Simulation summary

We ran DFT (r2SCAN) on the rubidium rhenium fluoride Rb$_2$ReF$_6$ (space group P$\bar{3}$m1) and found that its net magnetic moment μ is 0.00 Bohr magnetons per atom. We ran r²SCAN+U on the manganese vanadium oxide MnV$_2$O$_7$ (space group Cmmm) and found that its net magnetic moment μ is 0.00 Bohr magnetons per atom. When the rubidium zinc gold sulfide RbZnAuS$_2$ (space group Cmme) is calculated with r²SCAN+rVV10, the net magnetic moment μ is 0.00 Bohr magnetons per atom. We ran r²SCAN+rVV10 on the magnesium mercury selenide MgHg$_3$Se$_4$ (space group I$\bar{4}$2m) and found that its net magnetic moment μ is 0.00 Bohr magnetons per atom.